We ran r²SCAN on a Si dangling bond (backed by two C and one N) with P in place of the Si near the interface of nitrided SiO2 on 4H-SiC(11-20) (0.7 Å into the 4H-SiC from interface 1) (remark: one site in one model; not checked against measurements) and found that its passivation reaction energy (negative if exothermic) exchanging atoms with black P and Si (Fermi level at mid-gap of 4H-SiC) is 0.08 eV.
We ran HISS on a Si dangling bond (backed by three Si, a centre of the Pb family) with P in place of the Si near the interface of SiO₂/Si(110) (0.8 Å into the Si from interface 2) (remark: one site in one model; not checked against measurements) and found that its passivation reaction energy (negative if exothermic) exchanging atoms with black P and Si (Fermi level at mid-gap of Si) is -1.53 eV.